First-principles data

* the first intermediate in the aqueous cleavage of the Si-N bond of SiH2(NH2)-NHSiH3 (a cluster model of hydrogen-rich nitride or polysilazane) by water (helped by H3PO4), 3 further explicit waters, etchant at 1 mol/L, associative path; at this point: adduct: B3LYP-D4/C-PCM Si-N distance (bond to the leaving group) 1.732 Å, Si-O distance (new bond) 1.853 Å, angle between the new bond and the bond to the leaving group 91 degrees
* first intermediate in the aqueous cleavage of the Si-N bond of Si(SiH3)(NH2)2-NHSiH3 (a cluster model of silicon-rich nitride) by water, 3 further explicit waters, in pure water, associative path; at this point: adduct: B3LYP-D4/C-PCM Si-N distance (bond to the leaving group) 1.744 Å, Si-O distance (new bond) 1.767 Å, angle between the new bond and the bond to the leaving group 95 degrees
* second transition state in the aqueous cleavage of the Si-N bond of Si(OPO(OH)2)(OH)2-NHSiH3 (a cluster model of nitride in phosphoric acid) by water (helped by H3PO4), 3 further explicit waters, etchant at 1 mol/L, associative path; at this point: H transfer: B3LYP-D4/C-PCM Si-N distance (bond to the leaving group) 1.983 Å, magnitude of the imaginary frequency 524 cm-1
* second intermediate in the aqueous cleavage of the Si-N bond of Si(OH)2-NH in the ring Si(OH)2NH(SiH2NH)2 (a cluster model of silicon nitride) by F⁻, 3 further explicit waters, etchant at 1 mol/L, associative path; at this point: adduct: B3LYP-D4/C-PCM Si-N distance (bond to the leaving group) 2.071 Å, Si-F distance (new bond) 1.714 Å, angle between the new bond and the bond to the leaving group 174 degrees
* sixth intermediate in the aqueous cleavage of the Si-N bond of Si(NH2)2F-NHSiH3 (a cluster model of silicon nitride) by NH2OH (by its O), 3 further explicit waters, etchant at 1 mol/L, associative path; at this point: adduct: B3LYP-D4/C-PCM Si-N distance (bond to the leaving group) 2.009 Å
* ninth transition state in the aqueous cleavage of the Si-N bond of Si(NH2)3-NHSi(CH3)3 (a cluster model of SiCN) by H3PO4, 3 further explicit waters, etchant at 1 mol/L, associative path; at this point: Si-N breaks: B3LYP-D4/C-PCM Si-N distance (bond to the leaving group) 3.016 Å, magnitude of the imaginary frequency 62 cm-1
* the third intermediate in the aqueous cleavage of the Si-N bond of Si(OH)3-NHSi(CH3)3 (a cluster model of SiCN) by F⁻, 3 further explicit waters, etchant at 1 mol/L, associative path; at this point: adduct: B3LYP-D4/C-PCM Si-N distance (bond to the leaving group) 2.026 Å, Si-F distance (new bond) 1.750 Å, angle between the new bond and the bond to the leaving group 172 degrees
* fourth transition state in the aqueous cleavage of the Si-N bond of Si(NH2)2F-NHSiH3 (a cluster model of silicon nitride) by NH2O⁻, 3 further explicit waters, etchant at 1 mol/L, associative path; at this point: H transfer: B3LYP-D4/C-PCM Si-N distance (bond to the leaving group) 1.935 Å, magnitude of the imaginary frequency 1030 cm-1
* the second transition state in the aqueous cleavage of the Si-N bond of Si(NHSiH3)2F-NHSiH3 (a cluster model of silicon nitride) by OH⁻ with N(CH3)4⁺, 3 further explicit waters, etchant at 1 mol/L, its parts already together, associative path; at this point: H transfer: B3LYP-D4/C-PCM Si-N distance (bond to the leaving group) 1.919 Å, magnitude of the imaginary frequency 943 cm-1
* third saddle point along the reaction coordinate for Si–N cleavage by HF2⁻ in water (SiCN modeled as a Si(NH2)3-NHSi(CH3)3 cluster), 3 further explicit waters, etchant at 1 mol/L, associative path; at this point: H transfer: B3LYP-D4/C-PCM Si-N distance (bond to the leaving group) 1.877 Å, magnitude of the imaginary frequency 1024 cm-1
* gas-phase reaction Si(CH3)3(N(CH3)2) + cyclo[NHSiH2NHSiH2] → Si(CH3)3(NHSiH2NHSiH2N(CH3)2), second reactant: a molecular model of a silazane ring of two Si; surface modeled: silicon nitride: ωB97X-D3(BJ) Si-N distance (broken bond, in the product) 4.13 Å, Si-N Mayer bond order (broken bond, in the product) 0.00, Si-N distance (shorter new bond in the product) 1.72 Å, Si-N Mayer bond order (shorter new bond in the product) 1.09, Si-N distance (longer new bond in the product) 1.74 Å, Si-N Mayer bond order (longer new bond in the product) 1.04
* first transition state of the Si-N bond-breaking wet-etch reaction between aqueous HF and Si(NH2)3-N(SiH3)2 (SiN_x cluster model), 3 further explicit waters, etchant at 1 mol/L, associative path; at this point: Si-F forms: B3LYP-D4/C-PCM Si-N distance (bond to the leaving group) 1.729 Å, magnitude of the imaginary frequency 112 cm-1, Si-F distance (forming bond) 2.288 Å, angle between the forming bond and the bond to the leaving group 80 degrees
* first transition state in the aqueous cleavage of the Si-N bond of Si(OH)-NH at a corner of the cage Si4(NH)6, whose other corners bear H (a cluster model of silicon nitride) by F⁻, 3 further explicit waters, etchant at 1 mol/L, associative path; at this point: Si-F forms: B3LYP-D4/C-PCM Si-N distance (bond to the leaving group) 1.794 Å, magnitude of the imaginary frequency 155 cm-1, Si-F distance (forming bond) 2.242 Å, angle between the forming bond and the bond to the leaving group 176 degrees
* sixth intermediate in the aqueous cleavage of the Si-N bond of SiF3-NHSiH3 (a cluster model of silicon nitride) by water (helped by H2PO4⁻), 3 further explicit waters, etchant at 1 mol/L, associative path; at this point: adduct: B3LYP-D4/C-PCM Si-N distance (bond to the leaving group) 1.978 Å
* first intermediate of Si-N bond cleavage by HF in the silicon nitride cluster model Si(NH2)2F-NHSiH3 in water, 6 further explicit waters, etchant at 1 mol/L, associative path; at this point: adduct: B3LYP-D4/C-PCM Si-N distance (bond to the leaving group) 1.722 Å
* first transition state in the aqueous cleavage of the Si-N bond of Si(OSiH3)3-NHSiH3 (a cluster model of silicon oxynitride) by acid hydrolysis with H3O⁺, 3 further explicit waters, etchant at 1 mol/L, associative path; at this point: Si-O forms: B3LYP-D4/C-PCM Si-N distance (bond to the leaving group) 1.860 Å, magnitude of the imaginary frequency 115 cm-1, Si-O distance (forming bond) 2.381 Å, angle between the forming bond and the bond to the leaving group 176 degrees
* first transition state in the aqueous cleavage of the Si-N bond of Si(OH)2-NH in the ring Si(OH)2NH(SiH2NH)2 (a cluster model of silicon nitride) by OH⁻, 3 further explicit waters, etchant at 1 mol/L, associative path; at this point: Si-O forms: B3LYP-D4/C-PCM Si-N distance (bond to the leaving group) 1.759 Å, magnitude of the imaginary frequency 178 cm-1, Si-O distance (forming bond) 2.363 Å, angle between the forming bond and the bond to the leaving group 178 degrees
* third intermediate in the aqueous cleavage of the Si-N bond of Si(NH2)3-NH2 (a cluster model of silicon nitride) by HF with H3O⁺, 3 further explicit waters, etchant at 1 mol/L, its parts already together, associative path; at this point: adduct: B3LYP-D4/C-PCM Si-N distance (bond to the leaving group) 1.869 Å, Si-O distance (new bond) 1.633 Å, angle between the new bond and the bond to the leaving group 112 degrees
* third intermediate in the aqueous cleavage of the Si-N bond of SiF3-NHSiH3 (a cluster model of silicon nitride) by water (helped by acetic acid), 3 further explicit waters, etchant at 1 mol/L, associative path; at this point: adduct: B3LYP-D4/C-PCM Si-N distance (bond to the leaving group) 1.956 Å, Si-O distance (new bond) 1.643 Å, angle between the new bond and the bond to the leaving group 88 degrees
* first intermediate in the aqueous cleavage of the Si-N bond of Si(NH2)2(OH)-NHSiH3 (a cluster model of silicon nitride) by water (helped by H2PO4⁻), 3 further explicit waters, etchant at 1 mol/L, associative path; at this point: adduct: B3LYP-D4/C-PCM Si-N distance (bond to the leaving group) 1.736 Å
* intermediate in the aqueous cleavage of the Si-N bond of SiF-NH at a corner of the cage Si4(NH)6, whose other corners bear H (a cluster model of silicon nitride) by acid hydrolysis with H3O⁺, 3 further explicit waters, etchant at 1 mol/L, associative path; at this point: adduct: B3LYP-D4/C-PCM Si-N distance (bond to the leaving group) 2.048 Å, Si-O distance (new bond) 1.823 Å, angle between the new bond and the bond to the leaving group 168 degrees
* gas-phase reaction SiCl(CH3)3 + cyclo[NHSiH2NHSiH2] → Si(CH3)3(NHSiH2NHSiH2Cl), second reactant: a molecular model of a silazane ring of two Si; surface modeled: silicon nitride: ωB97X-D3(BJ) (remark: a structure keeps a stray imaginary mode) Si-N distance (reacting bond in the second reactant) 1.73 Å, Si-N Mayer bond order (reacting bond in the second reactant) 1.05, Hirshfeld charge on the Si at the reaction site in the second reactant 0.42 e
* first intermediate in the aqueous cleavage of the Si-N bond of Si(NH2)2(OH)-NHSiH3 (a cluster model of silicon nitride) by water (helped by ethylenediamine), 3 further explicit waters, etchant at 1 mol/L, associative path; at this point: adduct: B3LYP-D4/C-PCM Si-N distance (bond to the leaving group) 1.757 Å
* the second transition state in the aqueous cleavage of the Si-N bond of Si(OH)3-NH2 (a cluster model of silicon nitride) by acid hydrolysis with H3O⁺, 3 further explicit waters, etchant at 1 mol/L, associative path; at this point: H transfer: B3LYP-D4/C-PCM Si-N distance (bond to the leaving group) 1.942 Å, magnitude of the imaginary frequency 437 cm-1